vdW-DF3-opt2 gives Li<sub>2</sub>BaCaAs<sub>2</sub> (#164) a volume per atom of 23.1 A^3/atom.